Calculated properties

When a (100) slab of Hf$_2$Zn (I4/mmm) is calculated with r2SCAN, the electron work function is 3.66 eV.

When Zr$_5$Se$_8$ (Cm) is calculated with r2SCAN+rVV10, the net magnetization is 0.00 Bohr magnetons per atom.

We ran AMSET (on r2SCAN's bands) on BaCu2Te2 (Pnma) (light: sun, lifetime: 1, gap: G0W0, bands: semilocal) and found that its μ$_n$ in the cell is 46.2 cm2/V·s and its hole mobility μ$_p$ in the solar cell is 63.7 cm2/V·s.

When a (041) slab of LuFeB$_4$ (Pbam) is calculated with r2SCAN, the electron work function is 4.09 eV.

We ran HSE06 on Ag$_2$CdSiTe$_3$Se (Cm) and found that its calculated min. direct gap is 1.14 eV.

We ran r2SCAN on TaSi (Immm) and found that its bulk modulus B$_0$ is 191 GPa.

We ran r2SCAN on Mn$_3$CoP$_4$ (Pm) and found that its largest atom-resolved magnetic moment is 2.38 μ_B, its net magnetization is 0.00 T, its absolute DOS spin polarization at E$_F$ is 0.00 % and its E(lowest non-FM order) − E(FM) is -30.3 meV per magnetic atom.

We ran r2SCAN on the (0001) surface of MgTi2O4 (R3m) and found that its surface energy per unit area is 1.50 J m⁻².

When K$_2$BiF$_5$ (Pnma) is calculated with HSE06, the calculated energy gap is 6.13 eV.

When a (111) slab of Cs$_3$CoF$_5$ (I4/mcm) is calculated with r2SCAN, the surface energy per unit area is 0.27 J m⁻².

We ran r2SCAN on A-site-ordered perovskite LaCu$_3$Fe$_4$O$_{12}$ and found that its formation enthalpy is -1.58 eV/atom.

We ran r2SCAN on Ca$_2$GaN (Cmcm) and found that its G-modulus is 34 GPa and its elastic modulus is 83 GPa.

When ScV$_2$O$_6$ (Cm) is calculated with HSE06, the calculated energy gap is 2.10 eV.

When Zn5Te4Se (P3m1) is calculated with HSE06, the calculated min. direct gap is 1.51 eV.

We ran HSE06 on double perovskite Ca$_2$MgWO$_6$ and found that its calculated min. direct gap is 4.96 eV.

When ordered Zr$_{0.5}$Ti$_{0.5}$B$_2$ (P6/mmm) is calculated with derived from r2SCAN and from the RPA on formation and cohesion (on r2SCAN's orbitals), the absolute difference between the RPA and DFT formation energies is 0.03 eV/atom.

When RbKSiO$_3$ (C2/m) is calculated with r2SCAN, the bulk modulus B$_0$ is 40 GPa.

We ran r2SCAN on Li$_3$WO$_4$ (P$\bar{1}$) and found that its net magnetization is 0.00 Bohr magnetons per atom.

We ran HSE06 on SiAsS (Pnna) and found that its calculated min. direct gap is 3.20 eV.

When Tm$_6$Ni$_2$Hg (Immm) is calculated with r2SCAN, the formation enthalpy is -0.39 eV/atom.

When SrMn2Sb2 (I4/mmm) is calculated with r2SCAN, the volume is 26.6 Å³/atom.

We ran DFT (HSE06) on Ti2VO4 (C2/c) (start: HSE06) and found that its HSE06 generalized Kohn–Sham gap underlying the G₀W₀ calculation is 2.02 eV.

We ran AFQMC on cohesion (against r2SCAN) on zinc blende BeSe and found that its ΔE$_{coh}$ (AFQMC − DFT) is 0.00 eV/atom.

We ran r2SCAN on Mn$_{11}$Pd$_{21}$ (P4/mmm) and found that its G-modulus is 60 GPa and its elastic modulus is 158 GPa.

When AgBSe$_2$ (I$\bar{4}$2d) is calculated with derived from G₀W₀@r2SCAN, the calculated minimum direct G0W0 band gap without excitonic effects is 2.74 eV.

When Fe$_3$Co (P4/mmm) is calculated with r2SCAN, quasi-harmonic to first order, the mean linear thermal expansion coefficient at 300 K from r2SCAN is 10.3 ppm/K, the mean α$_L$ (r²SCAN, 300–1000 K) is 11.3 ppm/K, the average Grüneisen parameter at 300 K (r2SCAN) is 1.78 and the r2SCAN thermal pressure coefficient at 300 K is 5.83 MPa/K.

We ran r2SCAN+rVV10 on NaSrAs (P$\bar{6}$2m) and found that its formation enthalpy is -1.07 eV/atom.

We ran r2SCAN on Ta$_4$MoC$_4$ (I4/m) and found that its volume is 11.9 Å³/atom.

When a (0001) slab of Zr$_3$TiPb$_2$N$_2$ (P3m1) is calculated with r2SCAN, the surface energy per unit area is 1.38 J m⁻².

We ran r2SCAN on Nb$_2$BS MAX phase and found that its density is 6.68 g/cm³, its E$_{compound}$ − E$_{competing}$ phases is -13 meV/atom, its cohesive energy (E$_{coh}$) is 6.50 eV/atom and its N(E$_F$) is 0.32 per eV per atom.

When InSn$_3$Te$_4$ (P4/mmm) is calculated with r2SCAN, the net magnetization is 0.00 Bohr magnetons per atom.

We ran r2SCAN on TaB (Cmcm) and found that its calculated energy gap is 0.00 eV. In the lab, it shows a band gap of 0 eV (a metal, no gap).